| crystal | symmetry | case | functional | remark | result |
|---|---|---|---|---|---|
| the reaction HfHCpCl2* → HfHCpCl* + Cl* on Hf/N-terminated HfN(100) | - | - | rev-vdW-DF2 | this method missed its lab check | forward barrier E_a,fwd, referenced to the adsorbed reactant 0.35 eV |
| alpha-Al2O3 | R-3c | O-Si pair (O(i)–Si(Al)), charge state -1, C1 symmetry | HSE06 at r2SCAN's lattice | - | mean bond length d_Si–O from the defect Si to its 3 nearest O atoms (80-atom host supercell, 1×1×1 k-mesh) 1.719 Å; mean bond length d_O–Al from the defect O to its 3 nearest Al atoms (80-atom host supercell, 1×1×1 k-mesh) 1.893 Å |
| pristine RuAl(110) | - | ordered monolayer of the carboxylic acid C9H18O2 (R-COOH → RCOO* + ½ H2, R = octyl), 1-molecule cell, 3.99 molecules/nm² | BEEF-vdW on rev-vdW-DF2 geometries | this kind of calculation missed its lab check; r2SCAN+rVV10's magnetism here may be an artefact; such changes were mostly too negative | WF shift vs. uncoated substrate -1.34 eV |
| tetragonal GeO2 | - | Cd at the Ge position (Cd(Ge)), charge 0, spin 1, about D2h symmetry, nucleus: Ge with 6 O at 1.84 to 1.93 Å, 2.94 Å from the atom with the most spin, mean of 2 alike | PBEsol on HSE06 geometries | not a gapped ground state in this method | ⁷³Ge quadrupolar coupling constant -25.7 MHz; Voronoi atomic spin population ρ -0.001 electrons |
| reaction SiH4* + Br* → SiH3* + HBr* on Sc/Si-terminated ScSi(010) (axes c < a < b) | - | - | rev-vdW-DF2 | this method missed its lab check | activation barrier with respect to the separately adsorbed reactants 2.39 eV |
| amorphous SiO2 surface with 4.1 OH groups per nm² | - | band of the Si-O stretch of O bonded to Hf and Si (mixed with the symmetric Hf-O stretch of O bonded to Hf and Si; the highest in wavenumber of 3 such; one mode per cell) at the reacting site after the step O-H* + (O)2HfCl2* → (O)3HfCl* + HCl (earlier: HfCl4 binds at O-H and loses Cl as HCl, then the grafted group loses Cl as HCl to another O-H), cell area 1.5 nm² | r2SCAN+rVV10 | one small patch, and a learned potential made the glass; the product may have lower forms | mean internuclear distance r of the bonds taking part in the stretch 1.610 Å; longitudinal Cartesian force constant between the bonded atoms 26.1 eV/Å²; portion of the band attributable to the stated motion 63 % |
| bilayer BN (0° twist, sliding from Ab Bc to Ab Ca) | - | strain: -1% biaxial, stacking order: bottom → top, anions: uppercase | optB86b-vdW | not checked against measurements | maximum interlayer shear stress 273 MPa |
| Si(100)-(2×1):H with one H on each dimer atom | - | etch step Cl(g) → Cl (on its neighbour Si), with the surface's Si-Si parted (the first reaction of Cl• near the Si-Si back bond of (*Si)2(*SiH)SiCl), 1.18 nm² surface cell | r2SCAN+rVV10 | not checked against measurements; the path was followed in a higher electronic state; without the halogen atom's spin-orbit coupling | energy of the product relative to the separated reactants -1.74 eV |
| H3PO4-assisted hydrolysis of the Ge–Si bond in the SiGe cluster model GeH(OH)2-SiH3 in aqueous solution | - | reactants plus 3 explicit H2O, etchant conc. 1 M, direct non-adduct route | LC-ωPBE-D3(BJ)/SMD//B3LYP-D4 | this method missed its lab check | free energy of the pre-reaction complex with respect to the isolated reactants at 25 °C 9.4 kJ/mol; G(TS1) − G(separated reactants) at 25 °C (forming Ge–O and breaking Ge–Si with H transfer) 170.5 kJ/mol; G(intermediate) − G(separated reactants) at 25 °C (bond broken, new group on the center) 156.9 kJ/mol; TS2 free energy vs. free reactants (2 H transfers, 25 °C) 170.4 kJ/mol; product-complex free energy at 25 °C, referenced to the free reactants -12.0 kJ/mol |
| Ni3Si | Pm-3m | Ag migration by the interstitial mechanism | r2SCAN | not checked against measurements | migration energy for three-dimensional diffusion 1.72 eV; formation energy of the highest transition state for Ag migration, referenced to bulk Ag 7.00 eV |
| Sn on Si's site near the interface of SiO2 on Si0.75Ge0.25(001) strained to Si | - | interface 1, depth 1.1 Å into a-SiO2, 4 oxygen neighbors | r2SCAN | one site in one model; shallow levels aren't counted | charge state stable throughout the band gap of Si0.75Ge0.25 0.00 e |
| Mo on Si's site near the interface of amorphous SiO2 on monolayer MoS2 | - | 4.2 Å into the amorphous SiO2 from interface 2, at a site bonded to 4 O | HISS | one site in one model; the same calculation in HSE06 missed its lab check | energy separation from the monolayer MoS2 VBM up to the (+1/0) transition level 0.33 eV |
| InP (indium phosphide) | - | Bi at the P position (Bi(P)), electrically neutral | PBEsol (partly with r2SCAN force constants) + T-matrix | not checked against measurements | lowest-lying phonon scattering resonance frequency, phase-shift derived, sharp or broad 1.1 THz |
| amorphous gallium-zinc oxide (5:1 Ga:Zn) | - | O atom (bonded to 2 Ga and 1 Zn at 1.83 to 2.00 Å) (the higher in coupling of 2 such), melt-quench model no. 5, without defects | r2SCAN with semicore states | such values missed their lab check; a learned potential made the glass | C_Q(¹⁷O) 6.32 MHz |
| single Mg adatom on clean TaC(100) | - | - | rev-vdW-DF2 | the same calculation in r2SCAN+rVV10 missed its lab check on metal adatoms | E_ad, free-atom reference (negative for exothermic adsorption) -1.004 eV |
| amorphous In-Ga-Zn oxide (In:Ga:Zn = 1:1:4) | - | In atom (with a share of the trapped electrons; neighbours O at 2.07, 2.11 and 2.19 Å; nearest metal In at 2.75 Å; 4.09 Å from the defect) at interstitial H (charge -1; as a hydroxyl; nearest metals Zn at 2.5 Å, In at 2.6 Å, Zn at 2.9 Å, In at 2.9 Å and Zn at 3.4 Å) | HSE06 on r2SCAN geometries | such values missed their lab check, which had only other elements; a learned potential made the glass; metals trap two of the electrons, and in HSE06 such forms are almost never as stable as charge +1; includes a lasting rearrangement of the glass | ¹¹⁵In NQCC (C_Q) 256 MHz; EFG tensor asymmetry 0.80 |